DFT results

## Ru5Pt4 (I4/mmm), +3% uniaxial strain along [110], other dimensions held
PBEsol results
computed bandgap: 0.0 eV